compound & symmetry & method & remark & ΔE$_{mix}$ vs. Pm-3m SrTiO$_3$ and Pm-3m BaTiO$_3$ [meV/atom] \\
\hline
BaSrTi$_2$O$_6$ & Fm-3m, #225 & GGA-PBE & doubtful: the cell and its end members may not have kept one structure & 7.636 \\